With r²SCAN+U shifted to the HSE06 gap, we obtain for ScInMo2O8 (space group P-3m1, No. 164) an ordinary refractive index at 589 nm of 2.06 and a RI at 589 nm (along c) of 2.07.
With GW (G₀W₀@r²SCAN), we obtain for γ-Ca2SiO4 (space group Pnma) a calculated E_gap of 7.23 eV.
With r2SCAN, we obtain for La3Pt8Ag (space group R3m, No. 160) a shortest Pt–Pt distance of 2.71 Å, a La–Pt nearest-neighbor distance of 3.06 Å and a Pt–Ag nearest-neighbor distance of 3.08 Å.
With r2SCAN, we obtain for Hf2PtZn (space group Amm2, No. 38) an avg. Bader charge (Hf) of 1.60 e, an avg. Bader charge (Pt) of -2.12 e and an avg. Bader charge (Zn) of -1.07 e.